First-principles data

[DFT (r2SCAN)] Sr2Ti2O5 (0 0 1) (space group P4/mmm, No. 123), top layer a half layer of Sr, then 2 O: work function = 2.79 eV
[DFT (r2SCAN)] MgZn2O3 (1 3 2) (space group Imm2, No. 44), top layer MgZn2O3, then MgZn2O3, from the bulk band edges: electron affinity = 3.98 eV
[DFT (r2SCAN)] Bi3Ga5O12 (space group Ia-3d, No. 230), electron trapped by its own lattice distortion: trapping energy = 0.34 eV, level below conduction band = 1.63 eV, distortion energy = 1.29 eV
[r2SCAN+rVV10] Bi0.429Sb3.571GeTe7 (space group P-3m1, No. 164), configurationally random alloy: mean nearest neighbour distances (Bi–Te) = 3.14 Å, mean nearest neighbour distances (Sb–Te) = 3.09 Å
[DFT (r2SCAN)] InGa7N8 (0 0 1) (space group Cm, No. 8), top layer Ga2N2, then InGaN2, from the bulk band edges: ionization potential = 6.23 eV
[r2SCAN with HSE06 band edges] BaCaO2 (space group Pnma, No. 62), V_Ca defect (remark: further charges may be stable): unpaired electrons (charge +1) = 1, unpaired electrons (charge 0) = 0.00, unpaired electrons (charge -1) = 1, unpaired electrons (charge -2) = 0.00
[r2SCAN+U] Fe2TiO5 (space group C2/c, No. 15): net moment = 0.00 μB per atom
[hybrid DFT (HSE06)] Zn3TeSe2 (space group Cc, No. 9), F_Se defect, 4a site at (0.39, 0.25, 0.63): transition level above valence band (+1/-1) = 1.69 eV, transition level below conduction band (+1/-1) = 0.58 eV
[DFT (r2SCAN)] Li2TaNbO6 (space group R3): cohesive energy with spin-orbit coupling = 6.27 eV/atom
[r2SCAN with HSE06 band edges] YAl3N4 (space group Cm, No. 8), Mg_Al defect, at (0.75, 0, 0.41) on Wyckoff site 2a, growth optimized to form this defect (remark: further charges may be stable): formation energy with Fermi level at valence band top (charge +1) = 0.15 eV, formation energy with Fermi level at valence band top (charge -1) = 1.97 eV
[DFT (r2SCAN)] Ca2CuO3 (space group Immm, No. 71): energy above hull = 0.0 meV/atom, cohesive energy = 5.18 eV/atom, density = 4.28 g/cm³ [expt.: density = 4.28 g/cm³ (single crystal, directly measured density)]
[r2SCAN with HSE06 band edges] CuHg2GaS4 (space group I-4, No. 82), Mn_Cu defect (remark: further charges may be stable): unpaired electrons (charge +1) = 5
[DFT (r2SCAN)] BiPtTeO6 (10-13) (space group P-31c, No. 163), top layer O, then PtO2: work function = 5.61 eV
[DFT (r2SCAN)] La2MgIn8 (space group P4/mmm), (100) surface, ending in 5 In over La2MgIn3 and, on the other side, ending in La2MgIn3 over 5 In: mean surface energy = 0.73 J/m², mean tensile surface stress averaged over directions = 1.3 N/m
[r2SCAN+rVV10 with HSE06 band edges] ZnAl2Te4 (space group I-4, No. 82), Al_Zn defect, at the allowed chemical potentials that minimize its formation energy: formation energy with Fermi level at valence band top (charge +1) = -1.17 eV, formation energy with Fermi level at valence band top (charge -1) = 3.09 eV
[r2SCAN+rVV10] AuInSe2 (space group I-42m), (103) surface, ending in Se over In: outer atoms move out from slab middle (Se) = -0.06 Å
[DFT (r2SCAN)] YAl2Ge2 (space group P-3m1), neutral Al vacancy, Al-rich: defect formation energy = -0.12 eV
[DFT (r2SCAN)] Nb5Si3 (space group I4/mcm), (100) surface, ending in Nb over Si: outer atoms move out from slab middle (Nb) = -0.16 Å
[DFT (r2SCAN)] ScPd2Ga (1 1 1) (space group Fm-3m, No. 225), top layer a half layer of Pd, then Ga: work function = 4.47 eV
[hybrid DFT (HSE06)] Bi2Cu2O2TeSe (1 0 1) (space group P4mm, No. 99), top layer Bi, then O, from the bulk band edges: electron affinity = 3.43 eV
[hybrid DFT (HSE06)] diamond cubic Si (space group Fd-3m, No. 227), nearest-neighbor H_i–Sn_Si pair: binding energy (positive if they attract) (Fermi level at the valence band's top) = 0.01 eV, binding energy (positive if they attract) (Fermi level at mid-gap) = 0.01 eV, binding energy (positive if they attract) (Fermi level at the conduction band's bottom) = 0.22 eV, binding energy (positive if they attract) (between neutral defects) = 0.16 eV
[r2SCAN with HSE06 band edges] LaCO (space group C2/m, No. 12), V_O defect (remark: further charges may be stable): zero phonon line (hole capture at charge +1) = 2.99 eV, relaxation energy (hole capture at charge +1) = 0.81 eV, mean phonon energy (hole capture at charge +1) = 37 meV, lower bound on the Huang Rhys factor (hole capture at charge +1) = 21.7, classical barrier to nonradiative capture (hole capture at charge +1) = 1.47 eV, emission peak if radiative (hole capture at charge +1) = 2.18 eV
[r2SCAN with HSE06 band edges] Al4B6O15 (space group R3), interstitial O: unpaired electrons (charge +1) = 1, unpaired electrons (charge 0) = 0.00, unpaired electrons (charge -1) = 1, unpaired electrons (charge -2) = 0.00
[r2SCAN+rVV10 with HSE06 band edges] CsAgCl2 (space group Cmcm), Ag vacancy (remark: further charges may be stable): emission width at 300 K (electron capture at charge 0) = 0.48 eV